| formula | symmetry | system | theory | remark | result |
|---|---|---|---|---|---|
| Ag4 Co1 Ni2 Pt1 | I4mm, tetragonal | - | DFT-HSE06 | doubtful | formation energy 0.0 eV per atom |
| Pb5 S2 Se1 Te2 | I4mm, tetragonal | - | AK13 | - | hole mass (harmonic mean over directions) 0.245 m_e |
| Nb6 Pt7 | R-3m, rhombohedral | - | DFT-HSE06 | - | theoretical band gap 0.0 eV |
| rhombohedral potassium niobium oxide | R3m, rhombohedral | -4.5% biaxial strain in the (11-20) plane | DFT (LDA) | - | energy relative to the unstrained cell 61.33 meV/atom; mean in-plane stress, positive in tension -18.37 GPa |
| F8 Tl1 V1 | Amm2, orthorhombic | +1% uniaxial strain along [001] | BEEF-vdW | - | mean electron effective mass 0.56 electron masses |
| As1 Cl3 Cu3 | Pm, monoclinic | - | PET-OMAD-S (machine-learned potential) | - | lowest optical phonon at the zone centre (negative if imaginary) 42.31 cm⁻¹ |
| Ag1 Co7 | Fm-3m, cubic | on the lattice of Rh7Ag | LDA (VWN) | - | density of states within about 0.2 eV of the Fermi level 1.635 states/eV per atom; spin polarisation near the Fermi level -78.81 %; largest spin moment on one atom 1.835 μB |
| Cd1 Hg1 Mg2 Se4 | I-42m, tetragonal | - | DFT (LDA) | - | lowest optical phonon at the zone centre (negative if imaginary) 33.31 cm⁻¹ |
| Nb3TiSi2Sn2 | P-6m2 | - | AM05 | doubtful: it includes the strain energy of another functional's geometry | formation energy -0.3 eV per atom |
| CsAsCl6 | R-3m | - | DFT-HSE06 | - | theoretical band gap 2.4 eV |
| Al3 As3 In1 Sb1 | Amm2, orthorhombic | - | DFT-r2SCAN | - | volume 26 Å³ per atom |
| Ba2 Ca1 F2 Se2 | P-4m2, tetragonal | - | MS0 | - | mean electron effective mass 0.88 electron masses |
| GePb5C5Sn | Pmm2 | - | DFT-HSE06 | - | theoretical band gap 0.0 eV |
| Co3 Fe3 Pd2 | P4mm, tetragonal | at 6 GPa | EAM (force field) | - | volume 12 Å³ per atom |
| In1 O6 Sb1 Sc2 | R3, rhombohedral | - | WC | - | hole mass (harmonic mean over directions) 2.659 m_e |
| Al2 As3 In4 N3 | Amm2, orthorhombic | - | DFT (LDA) | - | density of states within about 0.4 eV of the Fermi level 0.162 states/eV per atom |
| Ge3 Si2 Sn3 | Cm, monoclinic | - | GFN1-xTB (tight binding) | - | volume 26 Å³ per atom |
| Cd4 Co3 Fe1 | P4/mmm, tetragonal | - | OFR2 | - | density of states within about 0.2 eV of the Fermi level 0.640 states/eV per atom; spin polarisation near the Fermi level -41.68 %; largest spin moment on one atom 2.690 μB |
| C14 YOs2 | P63/mmc, hexagonal | - | r2SCAN+rVV10 | - | density of states within about 0.4 eV of the Fermi level 0.871 states/eV per atom |
| Ag2 Mn1 S4 Sn1 | I-4, tetragonal | - | mBEEF | - | mean electron effective mass 0.27 electron masses |
| Mo1 O12 W3 | I4mm, tetragonal | +1.2% uniaxial strain along [100] | GW (G0W0@r2SCAN) | - | onset of strong absorption (10 per μm) 2.238 eV; reflectance at 589 nm 26.03 %; refractive index at 589 nm 3.068; refractive index at 193 nm 1.233; extinction coefficient at 193 nm 1.170 |
| Au2 Sc2 Zn3 | C2/m, monoclinic | +2.4% biaxial strain in the (100) plane, other dimensions held | DFT-PBEsol | - | density of states within about 0.2 eV of the Fermi level 0.520 states/eV per atom; energy relative to the unstrained cell 13.55 meV/atom; mean in-plane stress, positive in tension 5.195 GPa |
| K6 O1 Se2 | P-3m1, trigonal | - | DFT-r2SCAN | - | onset of strong absorption (10 per μm) 3.236 eV; reflectance at 589 nm 12.37 %; refractive index at 589 nm 2.085; extinction coefficient at 589 nm 0.011; refractive index at 193 nm 1.374; extinction coefficient at 193 nm 1.520 |
| Al2 Ge1 Ru12 | I4/m, tetragonal | - | TM | doubtful: the average over energy may be far from the value at the Fermi level itself, and can even change the other way | density of states within about 0.4 eV of the Fermi level 1.148 states/eV per atom |